DFT results

DFT-PBE gives orthorhombic titanium oxide (TiO<sub>2</sub>) in Pca2<sub>1</sub> (pressure: 10 GPa) an enthalpy relative to the P21/c phase of 35.11 meV per atom.